Computed values

RuO4 on Si(111) whose top Si atoms each carry one H, adsorbed without dissociation, 0.87/nm² by RPBE-D3//r2SCAN+rVV10 (remark: not checked against measurements; at best metastable, as a reacted form is lower in r2SCAN+rVV10; a bond of the surface opens) => adsorption energy (negative if bound) -1.94 eV
O2 adsorbed on β-Si3N4(0001) with 6.0 F and 6.0 NH per nm², coverage 0.67 per nm², intact by HSE06-D3//r2SCAN+rVV10 (remark: not checked against measurements) => adsorption energy (negative if bound) -0.12 eV
SiCl3OC(CH3)(CHC(CH3)(O)) on NiSi2(111) terminated by silicon by optB88-vdW//rev-vdW-DF2 (remark: the same calculation in rev-vdW-DF2 missed its lab check; a lower, chelated state may have been missed) => adsorption energy (negative if bound) -1.83 eV, formation energy (against CH4(g), H2O(g), SiH4(g), HCl(g) and H2(g)) 0.45 eV
bis(N,N'-diisopropylacetamidinato)iron adsorbed on α-cristobalite SiO2(101) with 4.9 single silanols per nm², adsorbed without dissociation, 0.61/nm² by RPBE-D3//r2SCAN+rVV10 (remark: the same calculation in r2SCAN+rVV10 missed its lab check) => adsorption energy (negative if bound) -1.10 eV
H2* on CH2CHCH2-precovered Mo(110), 1.8 CH2CHCH2 nm⁻², 1.12 nm² of surface per periodic cell by RPBE//rev-vdW-DF2 (remark: the same calculation in rev-vdW-DF2 missed its lab check on clean surfaces) => adsorption energy (negative if bound) -0.16 eV
SiMe3(NMe2) adsorbed on Ge(100)-(2×1), with one Cl on each dimer atom, coverage 0.78 per nm², intact by rev-vdW-DF2//r2SCAN+rVV10 (remark: not checked against measurements) => adsorption energy (negative if bound) -0.50 eV
MeOH adsorbed on bare amorphous InGaZnO4, adsorbed without dissociation, 0.86/nm² by ωB97M-V//r2SCAN+rVV10 (remark: not checked against measurements; one small patch, and a learned potential made the glass) => adsorption energy (negative if bound) -1.53 eV
RuO2 adsorbed on Ru(0001) precovered with 5.9 N per nm², 1.02 nm² cell by RPBE//rev-vdW-DF2 (remark: the same calculation in rev-vdW-DF2 missed its lab check on clean surfaces) => adsorption energy (negative if bound) -2.90 eV, change in adsorption energy from the clean surface (positive if weaker) 0.64 eV
tBuOH adsorbed on hydroxylated monoclinic ZrO2(-111), with 4.5 bridging OH per nm², adsorbed without dissociation, 0.75/nm² by HSE06-D3//r2SCAN+rVV10 (remark: not checked against measurements; a bond of the surface opens) => adsorption energy (negative if bound) -1.46 eV
AlCl3 on Si0.5Ge0.5(100)-(2×1):H, one H on every dimer atom, adsorbed without dissociation, 0.82/nm² by r2SCAN+rVV10 (remark: not checked against measurements; one random arrangement of the alloy; counts from the monomer, though the vapour can be largely dimers) => adsorption energy (negative if bound) -0.82 eV
B(OiPr)3 adsorbed on hydroxylated α-Al2O3(0001), with 15.3 bridging OH per nm², adsorbed without dissociation, 0.73/nm² by r2SCAN+rVV10 (remark: not checked against measurements) => adsorption energy (negative if bound) -0.96 eV
ZnEt2 adsorbed on bare MgO(100), adsorbed without dissociation, 0.71/nm² by ωB97M-V//r2SCAN+rVV10 (remark: not checked against measurements) => adsorption energy (negative if bound) -0.90 eV